Calculated properties

a substrate-free HfO2 film 6 cation layers thick, cut parallel to the (001) plane of the monoclinic P21/c crystal (uncapped, lattice free to relax in plane, pre-relaxation areas) was studied in r2SCAN+rVV10 (remark: this method missed its lab check), where its change from the bulk in the spacing between cation layers 1 and 2 (counted from the surface, mean of both faces) equals 0.3 %, its change from the bulk in the spacing between cation layers 2 and 3 (counted from the surface, mean of both faces) equals 4.4 % and its change from the bulk in the spacing between cation layers 3 and 4 (counted from the surface, mean of both faces) equals 1.0 %.
Within r2SCAN+rVV10, an unsupported (011) nanosheet comprising 4 cationic layers of orthorhombic Pca21-ZrO2 (polar axis: c, adsorbates: none, face labels: as-cut polarization) (remark: this method missed its lab check; the film left that phase as it relaxed, and what it became depends on the search) is found to have a change from the bulk in the spacing between cation layers 1 and 2 (counted from the polarization's positive face) of -39.8 %, a change from the bulk in the spacing between cation layers 2 and 3 (counted from the polarization's positive face) of 47.4 % and a change from the bulk in the spacing between cation layers 3 and 4 (counted from the polarization's positive face) of -39.9 %.
a free-standing (101) film of 5 cation layers cut from tetragonal (P42/nmc) Hf0.5Zr0.5O2 (indexed on a 3.6 × 3.6 × 5.2 Å cell, Hf and Zr in alternate planes, with 2 H2O taken up on each face per 45 Å² cell) was studied in r2SCAN+rVV10 (remark: not checked against measurements; it may have no barrier to the lower form; sensitive to the arrangement of H; only metastable), where its change from the bulk in the spacing between cation layers 1 and 2 (counted from the face with the higher vacuum level) equals 0.2 %, its change from the bulk in the spacing between cation layers 2 and 3 (counted from the face with the higher vacuum level) equals 0.4 %, its change from the bulk in the spacing between cation layers 3 and 4 (counted from the face with the higher vacuum level) equals 0.8 % and its change from the bulk in the spacing between cation layers 4 and 5 (counted from the face with the higher vacuum level) equals 2.8 %.